Task: estimate the rSCAN result for a neutral N vacancy defect (v_N) (next to 1 B) in monoclinic AlB2N3 (Cm) (pure-element reservoirs, 30-atom supercell) (remark: doubtful: it includes the strain energy of another functional's geometry).
Answer: formation enthalpy 5.02 eV

Task: estimate the r2SCAN result for a neutral Fe-on-Sb antisite (Fe_Sb) in FeSb3 skutterudite (32-atom supercell, Fe-rich conditions) (remark: doubtful: it includes the strain energy of another functional's geometry).
Answer: formation enthalpy 2.57 eV

Q: What does PET-MAD-S 1.6 (machine-learned potential) give for a neutral W vacancy defect (v_W) (6-fold site) in trigonal WHfN2 (P3) (pure-element reservoirs, 36-atom supercell)?
A: The formation enthalpy is 1.60 eV.

Task: estimate the PBEsol result for a neutral C vacancy defect (v_C) in hexagonal Nb3CN2 (P-6m2) (pure-element reservoirs, 24-atom supercell).
Answer: formation enthalpy 1.99 eV

Task: estimate the PBEsol result for a neutral Te vacancy defect (v_Te) (next to 3 Ge and 3 Sb) in a sheet of GeSb2SeTe3 (pure-element reservoirs, 28-atom supercell) (remark: doubtful: it includes the strain energy of another functional's geometry).
Answer: formation enthalpy 1.73 eV

Q: What does MACE-MPA-0 (machine-learned potential) give for a neutral Co vacancy (site 1 of 2) in Co3NiSi8 (Cmmm) (24-atom cell, from the pure elements)?
A: The formation enthalpy is 2.98 eV.

Q: What does PBEsol give for a neutral Fe vacancy defect (v_Fe) in tetragonal Fe2B (I4/mcm) (24-atom supercell, Fe-rich conditions)?
A: The formation enthalpy is 2.28 eV.

Task: estimate the MACE-MPA-0 (machine-learned potential) result for a neutral Ba vacancy defect (v_Ba) in orthorhombic BaCl2 (24-atom supercell, Cl-rich conditions).
Answer: formation enthalpy 0.42 eV

Q: What does vdW-DF-C09 give for a neutral Si-on-Nb antisite in NbSiC2 (P63mc) (32-atom cell, from the pure elements) (remark: doubtful: it includes the strain energy of another functional's geometry)?
A: The formation enthalpy is -0.39 eV.

Task: estimate the MACE-MPA-0 (machine-learned potential) result for a neutral Si vacancy defect (v_Si) (next to 2 Ge and 2 Si) in monoclinic GeSi2 (C2/m) (36-atom supercell, Ge-rich conditions).
Answer: formation enthalpy 2.32 eV

Task: estimate the LDA result for a neutral Sc vacancy defect (v_Sc) in a sheet of GeBiScTe4 (pure-element reservoirs, 28-atom supercell) (remark: doubtful: it includes the strain energy of another functional's geometry).
Answer: formation enthalpy 4.03 eV

Task: estimate the PBE result for a neutral Cs vacancy in Cs2CdHgF6 (Fm-3m) (30-atom cell, from the pure elements).
Answer: formation enthalpy 5.52 eV

Task: estimate the PBEsol result for a neutral Fe-on-Ni antisite (Fe_Ni) in monoclinic NiFeB2 (C2/m) (pure-element reservoirs, 24-atom supercell).
Answer: formation enthalpy -0.41 eV

Q: What does MACE-MPA-0 (machine-learned potential) give for a neutral Au-on-Sb antisite (Au_Sb) in orthorhombic BeAuSb (Cmc2_1) (pure-element reservoirs, 24-atom supercell)?
A: The formation enthalpy is 0.64 eV.

Task: estimate the PBEsol result for a neutral Te-on-Zn antisite (Te_Zn) in trigonal ordered Mg0.5Zn0.5Te (P3m1) (pure-element reservoirs, 36-atom supercell).
Answer: formation enthalpy 2.28 eV

Q: What does r2SCAN give for a neutral Cu vacancy defect (v_Cu) in orthorhombic CuThRbS3 (Cmcm) (pure-element reservoirs, 36-atom supercell)?
A: The formation enthalpy is 1.48 eV.

Task: estimate the PBE+D3(BJ) result for a neutral H interstitial in NiAs-type SnCu (P63/mmc) (32-atom cell, Cu-rich) (remark: doubtful: it includes the strain energy of another functional's geometry).
Answer: formation enthalpy 0.92 eV

Q: What does PBEsol give for a neutral C vacancy in Si2CGe (P-4m2) (under -1% of biaxial strain in the (001) plane (on the ordered crystal's own axes), 32-atom cell, from the pure elements) (remark: doubtful: it includes the strain energy of another functional's geometry)?
A: The formation enthalpy is 0.20 eV.

Q: What does PET-OMAD-S (machine-learned potential) give for a neutral Te vacancy in 2H-MoTe2 (P63/mmc) (24-atom cell, Mo-rich) (remark: doubtful: it includes the strain energy of another functional's geometry)?
A: The formation enthalpy is 2.53 eV.

Q: What does LDA give for a neutral Sb-on-As antisite (Sb_As) (site 1 of 5) in trigonal Ga2In4As5Sb (P3m1) (pure-element reservoirs, 36-atom supercell) (remark: doubtful: it includes the strain energy of another functional's geometry)?
A: The formation enthalpy is -0.14 eV.

Task: estimate the MACE-MPA-0 (machine-learned potential) result for a neutral Ga vacancy defect (v_Ga) in cubic ordered Al0.75Ga0.25P (P-43m) (pure-element reservoirs, 32-atom supercell).
Answer: formation enthalpy 3.07 eV

Q: What does LDA give for a neutral P interstitial in NaSnP (P63mc) (24-atom cell, from the pure elements)?
A: The formation enthalpy is 1.41 eV.

Task: estimate the PBEsol result for a neutral Ti vacancy in MgTi2O4 (I41/amd) (28-atom cell, from the pure elements).
Answer: formation enthalpy 1.91 eV

Task: estimate the PBE result for a neutral Hf vacancy defect (v_Hf) in cubic SnHfO4 (F-43m) (pure-element reservoirs, 24-atom supercell).
Answer: formation enthalpy 17.57 eV